First-principles data

| formula | symmetry | method | calculated least direct gap [eV] |
|---|---|---|---|
| O₅SiV₂ | #70 | r2SCAN+U | 1.51 |
| ordered CdTe₀.₂₅Se₀.₂₅S₀.₅ | #121 | HSE06 | 1.59 |
| Gd3InO6 | R-3 | HSE06 | 5.20 |
| In₂Se₂Te | #109 | HSE06 | 2.20 |